Simulation summary

| Crystal | Symmetry | System | Method | Remark | Result | expt. |
|---|---|---|---|---|---|---|
| CaCl2 | Fm-3m | - | DFT (r2SCAN) | - | clamped-ion dielectric permittivity ε(∞) 2.97 | - |
| La2GdAs2 | R-3m | - | DFT (r2SCAN) | - | theoretical density 6.11 g/cm^3; energy relative to competing phases 93 meV atom⁻¹; E_coh 4.90 eV atom⁻¹; density of states at the Fermi level 0.44 per eV per atom | - |
| Sr2Hf2Ta2O11 | C2/c | - | hybrid DFT (HSE06) | - | calculated smallest direct gap 5.10 eV; calculated E_g^SOC 4.88 eV; theoretical density 8.28 g/cm^3; energy relative to competing phases 28 meV atom⁻¹ | - |
| PrMg3 | Fm-3m | - | r2SCAN+rVV10 | - | theoretical density 3.50 g/cm^3; energy relative to competing phases -35 meV atom⁻¹; density of states at the Fermi level 0.48 per eV per atom | density = 3.485 g/cm³ (Fe3Al type, single crystal) |
| GeSiP2 | R3m | - | DFT (r2SCAN) | - | ΔE_f -0.08 eV atom⁻¹ | - |
| Lu2O2IBr | Pmma | - | HSEsol | - | mean atomic volume 22.0 A^3/atom | - |
| Cs2HgSn | Cmcm | - | hybrid DFT (HSE06) | - | ΔE_f -0.29 eV atom⁻¹ | - |
| Lu2TiO5 | C2/m | gap: HSE06, wavelength: 589, thickness: 500 | DFT (r2SCAN) | - | calculated Kane energy E_P of the lowest direct interband transition 0.28 eV | - |
| Cr2OCl2 | C2/m | - | r2SCAN+rVV10 | - | net magnetization 0.00 Bohr magnetons per atom | - |
| BaSi3P2S4 | P1 | - | r2SCAN+rVV10 | - | theoretical density 3.10 g/cm^3; E_coh 4.48 eV atom⁻¹ | - |
| Mn4FeRh | P4/mmm | - | DFT (r2SCAN) | the magnetic order is undecided | net magnetization 0.38 Bohr magnetons per atom | - |
| YbPt | Pnma | - | DFT (r2SCAN) | - | net magnetization 0.00 Bohr magnetons per atom | - |